Fe2AlB2 (P4/mbm) / r²SCAN / minimum swap energy ΔE_swap over pairs of unlike atoms: 2.25 eV
Sr4RuO6 (R-3c) / r²SCAN / minimum swap energy ΔE_swap over pairs of unlike atoms: 3.02 eV
Sr3InN3 (P63/m), elements: metals / r²SCAN / minimum swap energy ΔE_swap over pairs of unlike atoms: 3.03 eV
Cu2TiAl (Fm-3m), elements: metals / r²SCAN / minimum swap energy ΔE_swap over pairs of unlike atoms: 1.20 eV
PtGeSe (P213), elements: metals / r²SCAN / minimum swap energy ΔE_swap over pairs of unlike atoms: 4.15 eV
Sc2Ni6B (Fm-3m) / r²SCAN (remark: another defect is cheaper) / minimum swap energy ΔE_swap over pairs of unlike atoms: 2.39 eV
Fe3GaSi2 (P6/mmm) / r²SCAN / minimum swap energy ΔE_swap over pairs of unlike atoms: 0.65 eV
RuSn (P213), elements: metals / r²SCAN / minimum swap energy ΔE_swap over pairs of unlike atoms: 2.73 eV
SrCu2GeSe2S2 (P3121), elements: metals / r²SCAN (remark: another defect is cheaper) / minimum swap energy ΔE_swap over pairs of unlike atoms: 2.08 eV
Pr2NiSn6 (Cmmm), elements: metals / r²SCAN / minimum swap energy ΔE_swap over pairs of unlike atoms: 2.19 eV
BaNdCdPSe2 (Cmcm), elements: metals / r²SCAN / minimum swap energy ΔE_swap over pairs of unlike atoms: 1.58 eV
PrMnNi4 (F-43m), elements: metals / r²SCAN / minimum swap energy ΔE_swap over pairs of unlike atoms: 0.46 eV
BaGa2Te4 (Fddd) / r2SCAN+rVV10 (remark: another defect is cheaper) / minimum swap energy ΔE_swap over pairs of unlike atoms: 3.32 eV
Fe13Si3 (Pm-3m) / r²SCAN / minimum swap energy ΔE_swap over pairs of unlike atoms: -0.12 eV
kesterite copper zinc tin sulfide / HSE / minimum swap energy ΔE_swap over pairs of unlike atoms: 0.28 eV
SrMg4Ge3 (P4/mmm), elements: metals / r²SCAN / minimum swap energy ΔE_swap over pairs of unlike atoms: 2.78 eV
Ni2ZrSb (P63/mmc), elements: metals / r²SCAN (remark: another defect is cheaper) / minimum swap energy ΔE_swap over pairs of unlike atoms: 3.02 eV
Fe2IrAl2 (I4/mmm), elements: metals / r²SCAN / minimum swap energy ΔE_swap over pairs of unlike atoms: 0.69 eV
cubic hafnium pyrovanadate (Pa-3) / HSE / minimum swap energy ΔE_swap over pairs of unlike atoms: 3.04 eV
Y2Nb3Ge4 (Pnma), elements: metals / r²SCAN / minimum swap energy ΔE_swap over pairs of unlike atoms: 1.93 eV
Y2NiSn6 (Cmmm), elements: metals / r²SCAN / minimum swap energy ΔE_swap over pairs of unlike atoms: 2.17 eV
Th3Pd3Sb4 (I-43d), elements: metals / r²SCAN / minimum swap energy ΔE_swap over pairs of unlike atoms: 5.98 eV
RaCd2As2 (P-3m1), elements: metals / r2SCAN+rVV10 / minimum swap energy ΔE_swap over pairs of unlike atoms: 3.49 eV
BaTmCuS3 (Cmcm), elements: metals / r²SCAN (remark: another defect is cheaper) / minimum swap energy ΔE_swap over pairs of unlike atoms: 3.05 eV
RbTmHfSe4 (P-1), elements: metals / r2SCAN+rVV10 / minimum swap energy ΔE_swap over pairs of unlike atoms: 0.12 eV
CaCu5-type lanthanum pentanickel, elements: metals / r²SCAN (remark: another defect is cheaper) / minimum swap energy ΔE_swap over pairs of unlike atoms: 4.93 eV
Lu2Mn2B7C (Pmc21), elements: metals / r²SCAN / minimum swap energy ΔE_swap over pairs of unlike atoms: 4.62 eV
LaRuSi2 (Cmcm), elements: metals / r²SCAN / minimum swap energy ΔE_swap over pairs of unlike atoms: 2.17 eV
ScCo2Ge (Fm-3m), elements: metals / r²SCAN / minimum swap energy ΔE_swap over pairs of unlike atoms: 2.50 eV
SmMnSi2 (Cmcm) / r²SCAN / minimum swap energy ΔE_swap over pairs of unlike atoms: 1.60 eV
MoPt3 (C2/m), elements: metals / r²SCAN / minimum swap energy ΔE_swap over pairs of unlike atoms: 0.83 eV
Mn2ScNbO6 (R3), elements: metals / r2SCAN+U / minimum swap energy ΔE_swap over pairs of unlike atoms: 0.03 eV